First-principles data

SnAl2GeP4 in Amm2, Amm2 order with 100% unlike pairs by OFR2 → density of states within about 0.4 eV of the Fermi level 0.238 states/eV per atom